Computed values

1. CuIn4O7 [C2/m, no. 12], under 8 GPa pressure: HSE12s density of states within about 0.4 eV of the Fermi level 0.046 states/eV per atom
2. In5Ni [I4/mcm, no. 140], (001) in-plane biaxial strain of -0.75%: DFT-r2SCAN volume 22 Å³ per atom